Computed values

PBE+rVV10L run on NbWSe4 in P-3m1 finished: electronic DOS in a window of about ±0.4 eV centered on the Fermi energy = 0.385 states/eV per atom
PBEsol run on TaW3S4Se4 in P3m1, neutral S vacancy (site 3 of 4), 36-atom cell finished: electronic DOS in a window of about ±0.4 eV centered on the Fermi energy = 0.209 states/eV per atom
PBEsol run on monoclinic TaMo2CuAl7 in Cm, neutral Vac_Mo (next to 9 Al and 3 Cu), 33-atom supercell finished: electronic DOS in a window of about ±0.4 eV centered on the Fermi energy = 0.421 states/eV per atom
r²SCAN run on lautite (CuAsS) in Pnma, P_S, 1 out of 8 finished: electronic DOS in a window of about ±0.4 eV centered on the Fermi energy = 0.147 states/eV per atom
PBE run on NbGa3 in I4/mmm finished: electronic DOS in a window of about ±0.4 eV centered on the Fermi energy = 0.208 states/eV per atom
PBE run on hexagonal Ru4Rh in P6_3/mmc, Pt_Rh, 16.7% Pt-doped finished: electronic DOS in a window of about ±0.4 eV centered on the Fermi energy = 0.976 states/eV per atom
PBEsol run on cubic Hf4C3N in Pm-3m, neutral Vac_Hf (next to 4 C and 2 N), 32-atom supercell finished: electronic DOS in a window of about ±0.4 eV centered on the Fermi energy = 0.182 states/eV per atom
r²SCAN run on Nb3VN4 in P-6m2, C substituting for N (next to 6 Nb), 6.25% C finished: electronic DOS in a window of about ±0.4 eV centered on the Fermi energy = 0.289 states/eV per atom
RPBE run on rhombohedral Au5CuSn6 in R-3 finished: electronic DOS in a window of about ±0.4 eV centered on the Fermi energy = 0.356 states/eV per atom
PBE run on trigonal Co9Pd5 in P3m1 finished: electronic DOS in a window of about ±0.4 eV centered on the Fermi energy = 0.967 states/eV per atom, spin polarisation of the electronic states near the Fermi level = -63.74 %, largest local magnetic moment (spin contribution) = 1.890 μB
PBEsol run on TaN in P-3m1 finished: electronic DOS in a window of about ±0.4 eV centered on the Fermi energy = 0.259 states/eV per atom
r2SCAN+rVV10 run on TaWS3Te in P3m1, neutral W-on-S antisite (site 2 of 3), 24-atom cell finished: electronic DOS in a window of about ±0.4 eV centered on the Fermi energy = 0.379 states/eV per atom
PBE+D3(BJ) run on monoclinic TiNbSe2Te2 in Pm, I_Se (next to 1 Nb and 2 Ti), 1 out of 8 finished: electronic DOS in a window of about ±0.4 eV centered on the Fermi energy = 0.575 states/eV per atom
PBEsol run on Cu3RhCo2Al6 in Cmmm finished: electronic DOS in a window of about ±0.4 eV centered on the Fermi energy = 0.456 states/eV per atom, spin polarisation of the electronic states near the Fermi level = -4.80 %
PBE run on triclinic AlCu in P-1, Pb_Al (next to 5 Al and 6 Cu), 1 out of 15 finished: electronic DOS in a window of about ±0.4 eV centered on the Fermi energy = 0.229 states/eV per atom
LDA run on fluorite-type NiSi2, neutral Vac_Si, 24-atom supercell finished: electronic DOS in a window of about ±0.4 eV centered on the Fermi energy = 0.278 states/eV per atom
LDA (VWN) run on monoclinic MoTe2 in P2_1/m finished: electronic DOS in a window of about ±0.4 eV centered on the Fermi energy = 0.372 states/eV per atom
PW91 run on tetragonal NiCuAl in I4mm, Ga_Al, 1 out of 9 finished: electronic DOS in a window of about ±0.4 eV centered on the Fermi energy = 0.432 states/eV per atom
PBE run on orthorhombic ScHf2Nb in Pmm2, Na_Hf (next to 6 Hf, 2 Nb and 4 Sc), 12.5% Na-doped finished: electronic DOS in a window of about ±0.4 eV centered on the Fermi energy = 1.051 states/eV per atom
WC run on monoclinic CoCu4 in C2/m finished: electronic DOS in a window of about ±0.4 eV centered on the Fermi energy = 0.699 states/eV per atom, spin polarisation of the electronic states near the Fermi level = -51.31 %, largest local magnetic moment (spin contribution) = 1.402 μB
LDA run on tetragonal HgBa2CuO4 in P4/mmm, Bi_Cu, 1 out of 4 (remark: doubtful) finished: electronic DOS in a window of about ±0.4 eV centered on the Fermi energy = 0.223 states/eV per atom
r²SCAN run on trigonal ordered Zr0.5Ti0.5S1.5Se0.5 in P3m1, P_S (site 2 of 3), 1 out of 12 (remark: doubtful) finished: electronic DOS in a window of about ±0.4 eV centered on the Fermi energy = 0.231 states/eV per atom
LDA run on CsCl-type CoSi, Pt_Co, 6.25% Pt-doped finished: electronic DOS in a window of about ±0.4 eV centered on the Fermi energy = 0.817 states/eV per atom, spin polarisation of the electronic states near the Fermi level = -11.12 %, total spin magnetic moment of the cell = 2.432 μB, largest local magnetic moment (spin contribution) = 0.209 μB
WC run on CaRhO3 in Cmcm finished: electronic DOS in a window of about ±0.4 eV centered on the Fermi energy = 0.470 states/eV per atom, spin polarisation of the electronic states near the Fermi level = -25.92 %, largest local magnetic moment (spin contribution) = 0.570 μB
PBEsol run on tetragonal FeCoNi6 in P4/mmm finished: electronic DOS in a window of about ±0.4 eV centered on the Fermi energy = 1.149 states/eV per atom, spin polarisation of the electronic states near the Fermi level = -67.69 %, largest local magnetic moment (spin contribution) = 2.797 μB
r2SCAN+rVV10 run on monoclinic ordered W0.75Mo0.25N in Cm finished: electronic DOS in a window of about ±0.4 eV centered on the Fermi energy = 0.519 states/eV per atom
PBEsol run on orthorhombic Si2CGe in Pmm2, neutral Vac_Si (next to 2 C), 32-atom supercell finished: electronic DOS in a window of about ±0.4 eV centered on the Fermi energy = 0.203 states/eV per atom
LDA run on trigonal Pt3Ni5Si4 in P3m1 finished: electronic DOS in a window of about ±0.4 eV centered on the Fermi energy = 0.419 states/eV per atom
LDA run on rhombohedral WTi3C4 in R-3m, Hf_Ti (site 2 of 2), 1 out of 12 finished: electronic DOS in a window of about ±0.4 eV centered on the Fermi energy = 0.285 states/eV per atom
r²SCAN run on D022 TiAl3 finished: electronic DOS in a window of about ±0.4 eV centered on the Fermi energy = 0.410 states/eV per atom
rSCAN run on LiYHfZr in P3m1, Ta substituting for Hf, 25% Ta finished: electronic DOS in a window of about ±0.4 eV centered on the Fermi energy = 1.014 states/eV per atom
PBEsol run on TiCrC2 in R-3m, Mo substituting for Cr, 1 in 7 finished: electronic DOS in a window of about ±0.4 eV centered on the Fermi energy = 0.511 states/eV per atom